MS1 predicts that NiAs-type scandium monotelluride (space group #194) has a N(E) within ~0.2 eV of E$_{F}$ of 0.731 states/eV per atom.
r2SCAN meta-GGA predicts that intermetallic Ti$_{4}$RuRh (space group #123) has a ΔE$_{f}$ of -0.62 eV/atom.
HSE06 hybrid DFT gives La$_{2}$AsPO$_{8}$ (space group #82) (uniaxial [100] strain of -1%) a mean atomic volume of 12.8 Å^3/atom.
vdW-DF3-opt2 gives SrAuP (space group P63/mmc) a stiffness matrix element C44 of 33.77 GPa, a Hill-averaged Poisson ratio of 0.253, a v$_{L}$ (polycrystal) of 4.033 km/s, a polycrystalline transverse sound velocity of 2.321 km/s and a Θ$_{D}$ (elastic) of 270.2 K.